Computed values

Al5W [R32], +2.4% uniaxial strain along [1-100] by DFT-r2SCAN → length of lattice vector a 4.974 Å, c-axis length 13.06 Å, theoretical density 5.759 g/cm^3, average nearest-neighbour interatomic distance 2.710 Å, distance from tungsten to the closest atom in its first coordination shell 2.709 Å, longest W–neighbour distance in the first coordination sphere 2.897 Å; vs observed: unstrained Al5W (P63): density 5.742 g/cm³ (X-ray)